{"formula": "Cs2RbKI4", "sg": "Cmmm", "xc": "LDA", "remark": "doubtful", "hole eff. mass (directional harmonic avg.) [m0]": 0.829}